According to HSE06-D3(BJ) on r2SCAN+rVV10 geometries, HfSSe (S-Hf-Se upward) on HfSe2, AbC BaC stacked heterobilayer (sites lettered from the bottom, anions in capitals, strained to a common lattice) (remark: not checked against measurements; sensitive to the layer spacing, which this method didn't relax) has an E − E(AbC AcB) of 0.01 meV per unit cell. According to r2SCAN+rVV10, PtSSe (S-Pt-Se upward) on PtS2, AbC BaC stacked heterobilayer (sites lettered from the bottom, anions in capitals, strained to a common lattice) (remark: not checked against measurements) has an E − E(AbC AcB) of 1.55 meV per unit cell, an interlayer gap Δz between the interfacial atomic planes of 2.876 angstrom, an electrostatic potential of the top vacuum region relative to the bottom one of 612.0 mV, an interlayer shear mode (SM) frequency for rigid layers of 18.7 cm-1, an interlayer breathing mode of rigid layers of 28.7 cm-1 and an interlayer electron transfer (bottom to top) of 4.06 ×10¹² cm⁻². According to optB86b-vdW, an antiparallel bilayer of CdI2-type ZnCl2 midway between AbC AcB and AbC BaC stacking (sites lettered from the bottom, anions in capitals) (remark: not checked against measurements) has an E − E(AbC AcB) of 10.04 meV per unit cell and an interlayer gap Δz between the interfacial atomic planes of 3.158 angstrom. According to r2SCAN+rVV10, antiparallel (AP) bilayer GeI2 at 50% of the sliding displacement from AbC/AcB to AbC/BaC (sites lettered from the bottom, anions in capitals) (remark: not checked against measurements) has an E − E(AbC AcB) of 15.42 meV per unit cell and an interlayer gap Δz between the interfacial atomic planes of 3.577 angstrom. According to r2SCAN+rVV10, a bilayer of SnSSe (Se-Sn-S from the bottom) on PtSe2 with its upper layer shifted 5/12 of the cell's long diagonal from AbC CbA stacking (sites lettered from the bottom, anions in capitals, strained to a common lattice, AbC AcB is at 1/3) (remark: not checked against measurements) has an E − E(AbC AcB) of 8.15 meV per unit cell, an interlayer gap Δz between the interfacial atomic planes of 3.202 angstrom and an electrostatic potential of the top vacuum region relative to the bottom one of -147.7 mV.